Computed values

Compound, Space group, Method, Result
Ag2F8Zr, P-3m1, r²SCAN, ⟨q_Bader⟩(Ag) 1.32 e; ⟨q_Bader⟩(Zr) 2.89 e; ⟨q_Bader⟩(F) -0.69 e
ZrAuAl, P-6m2, r²SCAN, ⟨q_Bader⟩(Zr) 1.51 e; ⟨q_Bader⟩(Au) -2.56 e; ⟨q_Bader⟩(Al) 1.06 e
CsGdO8W2, P-3m1, r²SCAN, ⟨q_Bader⟩(Cs) 0.91 e; ⟨q_Bader⟩(Gd) 2.29 e; ⟨q_Bader⟩(W) 2.95 e; ⟨q_Bader⟩(O) -1.14 e
Au3La2Pt, Pmm2, r²SCAN, ⟨q_Bader⟩(La) 1.69 e; ⟨q_Bader⟩(Pt) -1.03 e; ⟨q_Bader⟩(Au) -0.78 e